First-principles data

Compound	Space group	System	Theory	Remark	Result	expt.
Co2RhNi3Mg6	Immm	+2% equibiaxial strain in (001)	r2SCAN+SOC	-	volume 14.1 A^3/atom	-
SrMgTi2SnO8	Cm	-	rigid-ion Morse (force field)	without LO-TO splitting	maximum zone-center phonon frequency (no LO-TO splitting) 802 1/cm	-
ordered CdS0.2Te0.8	I-4	-	Stillinger-Weber (force field)	-	volume 32.0 A^3/atom	-
AuCu4	I4/m	-	AM05	-	density of states within about 0.2 eV of the Fermi energy 0.296 states/eV per atom	-
GaN	P42/mnm	at 4 GPa	GW (G0W0 from HSE06)	-	computed E_gap 3.73 eV	GaN (wurtzite, P63mc) at ambient pressure: band gap 3.45 eV (298 K)
Ti4Pt4Sn3Si	Amm2	-	r²SCAN	doubtful	electron effective mass m* 0.68 m_e	-
Nb4ZnSnC2	P-6m2	-	GGA-PBEsol	-	formation energy from the elements -0.47 eV atom⁻¹	-
TiCoGe	P63/mmc	-	HISS	doubtful: a missing or small moment may come from starting with too little spin, or none	frequency of the lowest Γ-point optical mode (negative values denote imaginary frequencies) 131.5 1/cm	-
GaPbIO6	P312	+0.5% equibiaxial strain in (0001)	G0W0+BSE	-	binding energy E_b of the lowest-energy direct exciton 0.526 eV; lowest bright exciton energy 4.232 eV; RI at 589 nm (incl. excitons) 2.019	-
InGa3Sb4	Cm	-	PET-OMat-S (machine-learned potential)	-	volume 31.6 A^3/atom	-
K2BeGeTe4	I-4	+1% equibiaxial strain in (001)	rSCAN	-	volume 34.0 A^3/atom	-
RbAgF2	R-3m	-	LDA	-	computed E_gap 2.58 eV	-
Ti3Ni	P4/mmm	-	MACE-MPA-0 (machine-learned potential)	-	formation energy from the elements -0.20 eV atom⁻¹	-
SrO3	Aea2	in the CaO3 lattice	optB88-vdW	-	computed minimum direct energy gap 2.054 eV	-
MgY2S3	P-3m1	-	r²SCAN	-	density of states within about 0.2 eV of the Fermi energy 0.280 states/eV per atom; orientationally averaged unscreened plasma frequency 3.501 eV; basal-plane Drude plasma energy ħω_p 4.215 eV; ω_p ∥ c 1.116 eV; mean ρ_0 × λ over crystal directions 24.48 10⁻¹⁶ Ω m²; (ρλ)_ab 17.16 10⁻¹⁶ Ω m²	-
Sc4YAl3N8	R3m	-	GGA-PBEsol	-	C33 475.6 GPa; C44 142.1 GPa; Poisson's ratio from the Hill-averaged bulk and shear moduli 0.225; speed of sound (longitudinal, polycrystalline) 9.492 km/s; aggregate shear-wave velocity V_S 5.657 km/s; Debye temperature from elastic constants 852.1 K	-
beta-BaHfP2O8	-	+0.75% equibiaxial strain in (0001)	MACE-MPA-0 (machine-learned potential)	-	strain energy 1.123 meV per atom; average of the two in-plane principal stresses (tension taken as positive) 1.519 GPa	-
ZnWO4	P2/c	uniaxial [010] strain of +2%, laterally clamped	GGA-PBEsol	-	strain energy 2.669 meV per atom; tension-positive uniaxial stress 3.772 GPa	-
S	P3221	-	RS-DDH	-	computed minimum direct energy gap 4.029 eV	-
BaRaCaTeO6	F-43m	-	GGA-PBEsol	-	computed E_gap 3.19 eV	-
KAuC2	P42/mmc	+1.2% equibiaxial strain in (001)	r2SCAN+rVV10	-	strain energy 4.918 meV per atom; average of the two in-plane principal stresses (tension taken as positive) 2.717 GPa	-
TiZn2Ge	C2/m	-	BEEF-vdW	-	volume 15.3 A^3/atom	-
rhombohedral BiAlO3	R3c	-	HSE	-	computed minimum direct energy gap 4.217 eV	-
K2MgC2O6	R-3m	-	vdW-DF3-opt2	-	volume 11.9 A^3/atom	-
Na2SnAs2	P-3m1	-	PET-OMat-S (machine-learned potential)	-	volume 25.2 A^3/atom	-
WZn2Ag	P4/mmm	-	vdW-DF3-opt1	-	volume 14.8 A^3/atom	-
RbZnSbCl6	P312	-	MS-B86bl	-	electron effective mass m* 1.59 m_e	-
PbRuTeO6	P312	-2% equibiaxial strain in (0001)	r2SCAN+SOC	-	net magnetic moment μ 0.22 μ_B/atom	-
CsLiMnTe2	I-4m2	-0.8% equibiaxial strain in (001)	HSE	not the ground state	frequency of the lowest Γ-point optical mode (negative values denote imaginary frequencies) 46.24 1/cm	-
Lu4S4TeSe	C2/m	-	r2SCAN+D4+SOC	-	volume 26.6 A^3/atom	-
PdCuSc2	Fm-3m	on the lattice of PdCuAl2	r²SCAN	without LO-TO splitting	maximum zone-center phonon frequency (no LO-TO splitting) 329 1/cm	-
Ga3AsS2	Immm	-	r²SCAN	-	theoretical density 5.333 g/cm^3; mean NN distance 2.588 Å; a-axis length 3.712 Å; lattice parameter b 5.229 Å; unit-cell edge length c 11.17 Å; average nearest-neighbor distance at the 6-coordinate Ga site 2.625 Å	-